Simulation summary

Task: estimate the GGA-PBEsol result for TiTaGeSi3 in C2.
Answer: E_form -0.55 eV atom⁻¹

Task: estimate the rVV10 result for Sn2Pb2Ge4SeS7 in Cm, no. 8.
Answer: E_form -0.51 eV atom⁻¹

Task: estimate the MACE-MPA-0 (machine-learned potential) result for Y4Hf2TiSnO14 in C2/m, no. 12.
Answer: E_form -3.41 eV atom⁻¹

Task: estimate the GGA-PBEsol result for Pb3Sn2SSe4 in R3m, no. 160.
Answer: E_form -0.50 eV atom⁻¹

Task: estimate the GGA-PBE result for Li6Sb2Se5S in P1.
Answer: E_form -0.90 eV atom⁻¹

Task: estimate the GGA-PBEsol result for LiRuGa2 in Fm-3m (remark: doubtful: it includes the strain energy of another functional's geometry).
Answer: E_form -0.33 eV atom⁻¹

Task: estimate the r²SCAN result for BeCd2 in C2/c (remark: doubtful: it includes the strain energy of another functional's geometry).
Answer: E_form 0.27 eV atom⁻¹

Q: What does LDA give for ordered Zr0.5Ti0.5Si in Pmn2_1, no. 31 (remark: doubtful: it includes the strain energy of another functional's geometry)?
A: The E_form is -0.92 eV atom⁻¹.

Task: estimate the SevenNet-l3i5 (machine-learned potential) result for ordered Hf0.5Ti0.5Si in Pmn2_1, no. 31.
Answer: E_form -0.79 eV atom⁻¹

Q: What does RPBE give for ordered Zr0.5Ti0.5Si2 in F222, no. 22 (remark: doubtful: it includes the strain energy of another functional's geometry)?
A: The E_form is -0.49 eV atom⁻¹.

Q: What does revPBE+D3(BJ) give for BaSrSi2N4 in Cmc2_1, no. 36 (remark: doubtful: it includes the strain energy of another functional's geometry)?
A: The E_form is -1.31 eV atom⁻¹.

Q: What does r²SCAN give for AlGaSbBi in I2_12_12_1, no. 24 (remark: doubtful: it includes the strain energy of another functional's geometry)?
A: The E_form is -0.12 eV atom⁻¹.

Task: estimate the PET-MAD-S 1.6 (machine-learned potential) result for the Hf-Ta compound HfTa3 in Cmmm, no. 65.
Answer: E_form 0.08 eV atom⁻¹

Q: What does r²SCAN give for TlAg3Se2 (thallium silver selenide) in C2/m, no. 12?
A: The E_form is -0.23 eV atom⁻¹.
Experimentally, TlAg3Se2 (phase not stated) has a formation enthalpy of -116.8 kJ/mol, or -0.2018 eV/atom (298 K, EMF).

Q: What does optB86b-vdW give for an atomically thin sheet of tetragonal BiOBr in P4/nmm, no. 129 (1L) (remark: doubtful: it includes the strain energy of another functional's geometry)?
A: The E_form is -1.35 eV atom⁻¹.

Q: What does PET-OMAD-S (machine-learned potential) give for a sheet of Ta3Cl8?
A: The E_form is -1.31 eV atom⁻¹.

Task: estimate the GGA-PBE result for La4Mn3FeSi4 (lanthanum manganese iron silicide) in I-42m, no. 121 (remark: doubtful: it includes the strain energy of another functional's geometry).
Answer: E_form -0.51 eV atom⁻¹

Q: What does GGA-PBEsol give for TaWGe4 (tantalum tungsten germanide) in Cmmm, no. 65?
A: The E_form is -0.17 eV atom⁻¹.

Task: estimate the PET-MAD-S 1.6 (machine-learned potential) result for the Nb-Mo compound Nb3Mo4 in C2/m, no. 12.
Answer: E_form -0.08 eV atom⁻¹

Task: estimate the SevenNet-l3i5+D3(BJ) (machine-learned potential) result for Sn5ZnO6 (tin zinc oxide) in Pm, no. 6.
Answer: E_form -1.30 eV atom⁻¹

Q: What does LDA give for TaTiS2Se2 in C2/m, no. 12 (remark: doubtful: it includes the strain energy of another functional's geometry)?
A: The E_form is -1.16 eV atom⁻¹.

Q: What does GGA-PBEsol give for Cd6Hg2MgZnTe10 in Pm, no. 6 (remark: doubtful: it includes the strain energy of another functional's geometry)?
A: The E_form is -0.36 eV atom⁻¹.

Task: estimate the GGA-PBEsol result for the Co-Cu-Al compound CoCuAl2 in Pmn2_1, no. 31.
Answer: E_form -0.34 eV atom⁻¹

Q: What does rVV10 give for an atomically thin sheet of VSnS4 (vanadium tin sulfide) in C2/m, no. 12 (1L)?
A: The E_form is -0.56 eV atom⁻¹.